Simulation summary

compound; symmetry; method; result
Ba4 In3 O12 Tc1; #229; hybrid DFT (HSE06); theoretical band gap Eg 0.9 eV
C1 Ge11 Mn12 O36; #1; hybrid DFT (HSE06); E_f -1.8 eV/atom